r2SCAN+rVV10 run on a free-standing (001) film of 10 cation layers cut from rutile (P42/mnm) TiO2, 2×2 cell, with 2 × (3 O replaced by 2 N) on each face per 84 Å² cell (remark: not checked against measurements) finished: mean bond length in cation plane 7 from the higher-E_vac surface = 1.937 Å, mean bond length in cation plane 8 from the higher-E_vac surface = 1.947 Å, mean bond length in cation plane 9 from the higher-E_vac surface = 1.916 Å, mean bond length in cation plane 10 from the higher-E_vac surface = 1.868 Å